Formula & Symmetry & System & Theory & Result \\
\hline
orthorhombic MgZn$_2$O$_3$ & Imm2, No. 44 & (010) slab, t$_{film}$ = 14.5 Å & r2SCAN & average nearest-neighbour interatomic distance 1.938 angstrom; slab thickness d between the centres of the outermost atoms 12.81 angstrom; separation of the closest pair of atoms 1.855 angstrom \\
SnPt2Se6 & P-3m1 & Br substituting for Se (site 2 of 3), 1 in 24 & PBE+D3(BJ) & near-Fermi-level density of states (DOS, window half-width ≈ 0.4 eV) 0.252 states/eV per atom \\